DFT results

orthorhombic strontium hafnium oxide SrHfO3 (Cmcm, #63) by DFT-r2SCAN → cell length a 3.206 Å, lattice parameter b 10.81 Å, cell parameter along the c axis 7.777 Å, mass density 7.739 g/cm3, mean nearest-neighbor separation 2.172 Å, shortest Sr–neighbor distance in the first coordination shell 2.473 Å; vs observed: SrHfO3 (perovskite): density 7.74 g/cm³ (from unit-cell volume)
monoclinic Sb2O2S (P21/m, #11) by SCAN+rVV10 → CBM effective mass 0.83 m_e
monoclinic zirconium aluminum gallium nitride Zr6AlGa2N3 (C2/m, #12) by SevenNet-0 (machine-learned potential) → bulk elastic modulus 134 GPa
orthorhombic Mo-Rh-Ni compound Mo2RhNi (Pmmm, #47) by DFT-HSE06 → DOS within ~0.2 eV of EF 0.497 states/eV per atom, mean carrier speed at the Fermi energy 5.196 10⁵ m/s
tetragonal Ti2FeIr2PdAl2 (P-4m2, #115), +1% biaxial strain parallel to (001) by SevenNet-l3i5 (machine-learned potential) (remark: without LO-TO splitting) → highest Γ-point phonon frequency 324 1/cm
orthorhombic Rb2NbSeBr3F2 (Fmm2, #42) by DFT-r2SCAN → average volume per atom 30.5 Å3/atom
orthorhombic potassium thallium chloride K2TlCl3 (Immm, #71), +0.5% biaxial strain parallel to (100) by DFT-PBEsol → calculated minimum vertical band gap 3.864 eV
RbCdBiI6 (P312), at 1.5 GPa by DFT-PBEsol (remark: without LO-TO splitting) → highest Γ-point phonon frequency 137 1/cm